crystal, symmetry, case, lab value, theory, remark, calculated band gap [eV]
ordered SnS0.2SeTe0.8, "P3m1, #156", -, -, SCAN, -, 0.00
C2H6Cl5SeTa, "Cmc2_1, #36", -, -, GLLB-SC, -, 3.71
YPt5, "Cm, #8", -, -, DFT-r2SCAN, -, 0.00
beta-bismuth ferrite, "Pnma, #62", at 6 gigapascals, -, DFT-r2SCAN, not the ground state; doubtful: the gap is so narrow that the bands may be crossed or inverted, 0.11
CoPt5Zn4, "P4/mmm, #123", -, -, DFT-HSE06, -, 0.00
InPO, "C2/m, #12", -, -, rMGGAC, -, 0.68
NaAgTlAlS4, I-4, on the lattice of CuAgTlAlS4, -, HSEsol, -, 2.42
GaAl4N5, I4/m, -, -, DD-r2SCANH, -, 5.51
Y3TiO, "Pm-3m, #221", same cell size and shape as Y3ZrO, -, DFT-PBEsol, -, 0.00
CuCr5Se8, "F-43m, #216", under biaxial strain of -1.2% in the (001) plane, -, DFT-HSE06, -, 0.00
SiO2 (silica), "P6_222, #180", -, SiO2 (phase not stated): band gap = 9.0 eV (indirect), HSE06@PBE, -, 7.45
Cu2HPS4, P1, -, -, DD-RSH-CAM, -, 2.71